Calculated properties

Crystal & Symmetry & Method & Electron mean free path at 300 K [nm] \\
\hline
ZrTiSb & P4/nmm & phonons alone in PBEsol, at 300 K & 7.1 \\